Calculations on the S_{C}-V_{Si} complex in 4H-SiC in P6₃mc (4H polytype, charge 0, spin 1, on the hexagonal site of C and the hexagonal site of Si, about Cs symmetry, nucleus: C with 4 Si at 1.88 to 1.90 Å, 2.95 Å from the atom with the most spin, mean of 2 alike) with r2SCAN on HSE06 geometries (remark: in a test radical the isotropic part was over 25% off the all-electron value) yield an A_iso(¹³C) of 8.78 MHz and an axial component b of the carbon-13 hyperfine tensor (A∥ = a + 2b) of 2.51 MHz.